monoclinic manganese vanadium oxide (MnVO4) (P2/c, no. 13) by r2SCAN => formation enthalpy -2.31 eV per atom
trigonal rubidium lithium molybdenum chloride (Rb2LiMoCl6) (P-3m1, no. 164) by r2SCAN+U+rVV10 => formation enthalpy -1.90 eV per atom
cubic Sr3AsCl3 (Pm-3m, no. 221) by r2SCAN => formation enthalpy -2.35 eV per atom
cubic scandium nickel boride (Sc3Ni20B6) (Fm-3m, no. 225) by r2SCAN => formation enthalpy -0.43 eV per atom
hexagonal WC (P-6m2) by r2SCAN => formation enthalpy -0.17 eV per atom; vs experiment: formation enthalpy = -0.2 eV/atom (298 K)
monoclinic Sb2S3 (Cm, no. 8) by r2SCAN+rVV10 => formation enthalpy -0.28 eV per atom; vs experiment: Sb2S3 (amorphous, orange): formation enthalpy = -36 kcal/mol (298 K)
triclinic iron fluoride (FeF4) (P-1, no. 2) by PBE => formation enthalpy -1.91 eV per atom
Li2Sr4Mg6N7 (P3m1) by r2SCAN => formation enthalpy -0.77 eV per atom
TlCuZn2Te4 (I-42m) by r2SCAN+rVV10 => formation enthalpy -0.33 eV per atom
Co2Si-type SnPd2 by r2SCAN => formation enthalpy -0.53 eV per atom
monoclinic beryllium aluminum chromium oxide (Be2AlCrO5) (Cc, no. 9) by PBE => formation enthalpy -2.48 eV per atom
orthorhombic potassium sodium vanadium oxide (KNa2VO4) (Pmn21, no. 31) by PBE => formation enthalpy -2.18 eV per atom